Compound  Symmetry  System  Functional  Remark  Ideally brittle (Griffith) mode I toughness, minimised over crack front orientation [MPa m^0.5]  Maximum Griffith mode-I fracture toughness over crack-front directions [MPa m^0.5]
AlNi  Pm-3m, #221  decohesion between adjacent (211) planes  r2SCAN meta-GGA  this method missed its lab check; leaves out plastic flow and lattice trapping  0.97  1.03
Ru  P63/mmc, #194  decohesion between adjacent (10-10) planes  r2SCAN meta-GGA  this method missed its lab check; r2SCAN probably overstates the clean faces' magnetism; leaves out plastic flow and lattice trapping  1.84  1.85
La2O3  P-3m1, #164  decohesion between adjacent (0001) planes, A-type structure  r2SCAN meta-GGA  this method missed its lab check; leaves out plastic flow and lattice trapping  0.428  0.446
CaF2  Fm-3m, #225  decohesion between adjacent (311) planes, fluorite-type structure  r2SCAN meta-GGA  this method missed its lab check; leaves out plastic flow and lattice trapping  0.454  0.46
Al3Ti  I4/mmm, #139  decohesion between adjacent (001) planes, D022 structure  r2SCAN meta-GGA  this method missed its lab check; r2SCAN probably overstates the clean faces' magnetism; leaves out plastic flow and lattice trapping  0.90  0.91
ClNa  Fm-3m, #225  decohesion between adjacent (110) planes  r2SCAN meta-GGA  this method missed its lab check; leaves out plastic flow and lattice trapping  0.169  0.178
GaP  F-43m, #216  decohesion between adjacent (110) planes  r2SCAN meta-GGA  this method missed its lab check; leaves out plastic flow and lattice trapping  0.51  0.54
Pt  Fm-3m, #225  decohesion between adjacent (110) planes  r2SCAN meta-GGA  this method missed its lab check; a lower, probably false magnetic state was set aside; leaves out plastic flow and lattice trapping  0.78  0.79
Si  Fd-3m, #227  decohesion between adjacent (110) planes  r2SCAN meta-GGA  this method missed its lab check; leaves out plastic flow and lattice trapping  0.76  0.80
Fe  Im-3m, #229  decohesion between adjacent (110) planes  GGA-PBEsol  this method missed its lab check; leaves out plastic flow and lattice trapping  1.30  1.38
LiNbO3  R3c, #161  decohesion between adjacent (11-20) planes, LiNbO3-type structure  r2SCAN meta-GGA  this method missed its lab check; a lower structure may be missing; leaves out plastic flow and lattice trapping  0.64  0.67
TiO2  P42/mnm  cleavage on the (110) plane, rutile-type structure  r2SCAN meta-GGA  this method missed its lab check; may depend on the slab's thickness; leaves out plastic flow and lattice trapping  0.66  0.79
Si2Ti  Fddd, #70  decohesion between adjacent (111) planes, C54 structure, axes b < a < c  r2SCAN meta-GGA  this method missed its lab check; leaves out plastic flow and lattice trapping  0.98  0.99